At the r2SCAN+rVV10 level, RbAg2SbTe3 [Cm] shows a net spin moment of 0.0 μB/atom.
According to r2SCAN+rVV10, KNi2CoO6 [Cm] has a net spin moment of 0.0 μB/atom.